formula & symmetry & system & method & result \\
\hline
SnGe7 & I-42m & - & GFN1-xTB (tight binding) & volume 19.3 Å³/atom \\
LuSbSe & I4/mmm & - & optB88-vdW & volume 25.1 Å³/atom \\
IrCuAl$_{4}$ & R-3m & - & MACE-MPA-0 (machine-learned potential) & lowest optical phonon at the zone centre (negative if imaginary) 83.95 cm⁻¹ \\
CaMg$_{5}$Se$_{6}$ & C2/m & at 2 GPa & DD-RSH-CAM & calculated band gap 3.49 eV \\